single Rh adatom at an A step (with a square microfacet) of Re(0001) by GGA-PBEsol (remark: the same calculation in r2SCAN+rVV10 missed its lab check on metal adatoms) → E_ads at the step foot (vs. free atom, negative = bound) -7.574 eV
amorphous In-Zn mixed oxide with a molar In-to-Zn ratio of 2:1, Zn atom (neighbours O at 1.94, 2.02, 2.06 and 2.10 Å; nearest metal Zn at 2.93 Å; 4.0 Å from the defect) at an O vacancy holding one H (charge 0; as H on metal; the missing O was bonded to 2 In and 2 Zn; nearest metals Zn at 1.8 Å, Zn at 2.1 Å, In at 2.5 Å, In at 2.8 Å and In at 3.1 Å) by HSE06 on r2SCAN geometries (remark: a learned potential made the glass; it may ionize in a larger cell; this form is never the stable one in HSE06) → atomic s spin population ρ_s in the PAW sphere 0.008 electrons, l = 1 projected spin population in the atom's PAW augmentation sphere 0.014 electrons, d-projected spin population within the atomic PAW sphere 0.009 electrons
tetragonal TiAl [P4/mmm, No. 123], L10 structure, in shear on (001) along [100], other stresses relaxed by r²SCAN (remark: run without spin, though a magnetic state lies lower at the highest stress) → interatomic distance of the most elongated Ti-Al neighbor pair at 0% applied shear strain 2.842 Å, interatomic distance of the most elongated Ti-Al neighbor pair at 1.4% applied shear strain 2.862 Å, interatomic distance of the most elongated Ti-Al neighbor pair at 3.5% applied shear strain 2.895 Å, interatomic distance of the most elongated Ti-Al neighbor pair at 7% applied shear strain 2.956 Å, interatomic distance of the most elongated Ti-Al neighbor pair at 10.5% applied shear strain 3.025 Å, interatomic distance of the most elongated Ti-Al neighbor pair at 14% applied shear strain 3.102 Å
(111) facet of CdF2, reaction CdBr* + F* + HBr(g) → CdBr2* + HF(g) at a top Cd atom (originally bonded to 7 F), 1.50 nm² cell by ωB97M-V//r2SCAN+rVV10 (remark: not checked against measurements) → reaction energy of ligand uptake -0.94 eV
adsorbate-free amorphous InGaZnO4, band of the Al-O stretch of O bonded to Al and two Zn (one mode per cell) at the reacting site after the step AlMe2* → AlMe* + Me* (earlier: AlMe3 monomer dissociates at its bond to Me), 1.2 nm² cell by r2SCAN+rVV10 (remark: one small patch, and a learned potential made the glass; the product may have lower forms) → average length of the stretching bonds 1.721 Å, Cartesian force constant of the bonded pair projected onto the bond axis 20.5 eV/Å², assigned motion's contribution to the vibrational band 77 %
non-crystalline Hf2Si2O5N2, reaction Si-N + HBr → Si-Br + H-N of one molecule with one Si-N bond, at one 1.75 Å bond picked for a low transition state and as typical, with the attacked Si bonded to 2 O and 2 N, and the leaving N to 3 Si at angles of 110° and 120° to the bond, at the transition state by r2SCAN+rVV10 (remark: a learned potential made the glass; other bonds change too; the attacked bond doesn't fully break; a higher saddle may lie on the way) → Bader charge on Si at the site of attack 3.15 e, partial charge (Bader) on the leaving N -2.17 e, Bader charge on the Br atom of the molecule -0.40 e, QTAIM charge of the transferred H atom 0.34 e
HfO2/Si(001) interface, O atom (bonded to 3 Hf at 2.03 to 2.14 Å; 2.8 Å from the defect's centre; 7.2 Å into the amorphous HfO2 from the interface) at an O vacancy (charge 0; 6.6 Å into the amorphous HfO2 from the interface) in a stack by PBEsol ΔSCF on HSE06 geometries (remark: atoms' shifts narrowly missed their lab check; one small model of the interface) → ΔBE(O 1s) vs. the interior mean of defect-free amorphous HfO2 -0.27 eV, initial-state (IS) core-level shift ΔE_IS of O 1s, with the mean binding energy inside the defect-free amorphous HfO2 taken as zero -0.14 eV, core-hole relaxation contribution to the O 1s chemical shift vs. the defect-free a-HfO2 interior average -0.13 eV
orthorhombic Mo2C [Pbcn, No. 60], Re diffusing by the vacancy mechanism, on Mo's site, paired with a vacancy of Mo, axes a < c < b by r²SCAN (remark: not checked against measurements; activation energies built on it missed their lab check) → in-plane migration barrier, (010) plane 2.75 eV, upper bound on the migration barrier for three-dimensional diffusion 3.21 eV, highest saddle-point energy for solute jumps, relative to the most stable solute–vacancy pair 2.75 eV
bare tetragonal SrTiO3(001), TiO2-ended, ordered monolayer of the phosphonic acid C10H6F17O3P (R-PO(OH)2 → RPO3H* + H*, R = 1H,1H,2H,2H-perfluorodecyl, H* on a surface anion) by optB88-vdW on rev-vdW-DF2 geometries (remark: this kind of calculation missed its lab check) → most favourable monolayer density in terms of energy per molecule (of 1.65, 2.2 and 3.3) 3.30 molecules/nm²
near-interface V_O–H defect in the o-Hf0.5Zr0.5O2(100)/a-SiO2 stack, 1.8 Å into the orthorhombic Hf0.5Zr0.5O2 from interface 2 by HSE (remark: one site in one model; a metastable level; the passivant doesn't stay bonded at the defect; its depth differs with its charge; this method missed its lab check) → E_t − E_V (+3/+2, o-Hf0.5Zr0.5O2) 3.55 eV, E_t − E_V (+2/+1, o-Hf0.5Zr0.5O2) 2.56 eV
A-La2O3, N-N pair (NO–NO), charge +2, spin 1, on the O site with 6 La at a mean 2.73 Å and the O site with 4 La at a mean 2.39 Å, about Cs symmetry, nucleus: La with 6 O at 2.31 to 2.75 Å and 1 N at 2.70 Å, 2.7 Å from the atom with the most spin by PBEsol on HSE06 geometries → Voronoi spin population of the atom 0.037 electrons
reaction CH3OH* → CH3* + OH* on Ir(111) precovered with 1.9 hfac per nm², 1.61 nm² cell, hfac: hexafluoroacetylacetonate by RPBE//rev-vdW-DF2 (remark: the reactant is unbound in this method, so this means little) → E_a from the adsorbed reactant 2.31 eV
hydroxylated monoclinic HfO2(001), with 7.6 bridging OH per nm², C atom (bonded to H and 2 C; one of 3 alike) of intact adsorbed HfCp(NMe2)3, coverage 0.95 per nm² by r2SCAN ΔSCF on r2SCAN+rVV10 geometries (remark: its lab check passed, but had no case like this; partly dissociated, with a bond stretched by over 18%; at best metastable, as a reacted form is lower) → C 1s binding energy (referenced to the vacuum level of the adsorbate-free surface, calibrated to one measured line) 288.43 eV
NaCl-type GaN with 33.3% Ca and 16.7% Nb substitution on the cation sublattice, stress-free, one quasi-random Ga24Ca16Nb8N48 cell by GGA-PBEsol (remark: not checked against measurements) → cell length a 4.559 Å
Si2H6* + Cl* -> SiH3SiH2* + HCl* on Si/Ti-terminated Ti5Si3 (0001) by rev-vdW-DF2 (remark: not checked against measurements; the program warned about an electronic state) → ΔE of reaction with adsorbates at infinite separation 2.26 eV
the reaction CH2CHCH* → C2H2* + CH2* on Al-terminated Ni2Al3(10-11) by RPBE//rev-vdW-DF2 → E_a from the adsorbed reactant 1.29 eV
Pca2₁ HfO2 with Ca on 3.12% and W on 3.12% of the cation sites, stress-free, one quasi-random Hf30CaWO64 cell, lowest unconstrained path found for polarization reversal in 32 formula units by HSE06 on r2SCAN+rVV10 geometries (remark: not checked against measurements; its saddle is one of uniform reversal) → activation barrier for ferroelectric switching 49.1 meV per formula unit
aqueous equilibrium [Cu(C10H13N2O8)(H2O)]²⁻ ⇌ [Cu(C10H12N2O8)(H2O)]³⁻ + H⁺, ligand, in any protonation state: ethylenediaminetetraacetate by ωB97M-V/SMD//B3LYP-D4 with no outer waters and a literature proton hydration energy (remark: this method missed its lab check; the method's mean absolute error on like measurements is 4.1 log units) → pK_a at 25 °C 8.8, standard Gibbs free energy of reaction at 25 °C 50.5 kJ/mol
bimolecular gas-phase exchange SiF2(CH2CH3)2 + Zn(C2H5)2 → SiF(CH2CH3)3 + Zn(C2H5)F by ωB97X-D3(BJ) → molar reaction entropy Δ_rS at T = 298 K and p = 1 bar -10.9 J/(mol K), change in zero-point energy on reaction 1.8 kJ/mol
the reaction MoCl4* + B* → MoCl3* + BCl* on Mo(321) precovered with 16.2 B per nm², 1.11 nm² cell by optB88-vdW//rev-vdW-DF2 (remark: the same calculation in rev-vdW-DF2 missed its lab check on clean surfaces' barriers; the search may have missed a lower arrangement of the layer; only an estimate, as no saddle converged) → change in transition-state energy from the clean surface, with both energies relative to the gas 1.74 eV
4H-SiC [P63mc], La on C's site, 4H polytype, hexagonal (h) C site, charge +3, La relaxed off the site by HSE (remark: from a small supercell, whose images affect the defect strongly) → minimum principal value of the onsite force-constant tensor Φ_ii of the lanthanum atom 9.4 eV/Å², middle eigenvalue of the on-site force-constant matrix of La 23.0 eV/Å², maximum principal value of the onsite force-constant tensor Φ_ii of the lanthanum atom 31.8 eV/Å²
amorphous SiO2 surface model (OH coverage = 4.1 nm⁻²), band of the umbrella of CH3 bonded to N (one mode per cell) at the reacting site after the step (O)2Hf(NEtMe)2* + H2O → (O)2Hf(NEtMe)(OH)* + HNEtMe (earlier: Hf(NEtMe)4 binds at O-H and loses NEtMe as HNEtMe, then the grafted group loses NEtMe as HNEtMe to another O-H), 1.5 nm² cell by GGA-PBEsol (remark: such values missed their lab check in r2SCAN+rVV10; one small patch, and a learned potential made the glass; the product may have lower forms) → harmonic vibrational frequency 1377 cm⁻¹
amorphous In2O3 (a-In2O3), In atom (bonded to 5 O at 2.08 to 2.21 Å), defect-free, quenched sample 6 by r2SCAN with semicore states (remark: such values missed their lab check, which had only other elements; a learned potential made the glass; the sign means little, as η is near 1) → quadrupole coupling constant C_Q of ¹¹⁵In 130 MHz
gas-phase formation of MoH2F4 and HF from MoHF5 and H2 by protonolysis by ωB97X-D3(BJ) → length of the newly formed H–F bond in the second product 0.93 Å, Mayer's bond order for the new hydrogen-fluorine bond in the second-listed product 0.97